When a-SiO2 covered by BiNi is calculated with r²SCAN (remark: a learned potential made the glass), the effective work function is 4.07 eV, the work function Φ of the detached electrode is 4.08 eV and the rigid work of separation is 0.033 J/m². We ran r²SCAN+rVV10 with HSE06 band edges on AgScO2 (01-12) (R-3m) on a barium stannate (100) (Pm-3m) substrate and found that its VBO (AgScO2 relative to BaSnO3) is 1.10 eV and its CBO (AgScO2 relative to BaSnO3) is 2.04 eV. We ran r²SCAN+rVV10 on P21/c Pb2O3(100) on F-43m ZnSe(110) and found that its work of separation is 0.686 J/m², its minimum atom–atom distance between film and substrate is 1.96 angstrom and its interface dipole Δ is -1.37 eV. We ran r²SCAN+rVV10 on a Si3Ge (112) (P-4m2) [diamond structure (110)]/gallium arsenide (110) (F-43m) junction and found that its work of separation is 2.35 J/m², its minimum atom–atom distance between film and substrate is 2.39 angstrom and its interface dipole Δ is 0.224 eV.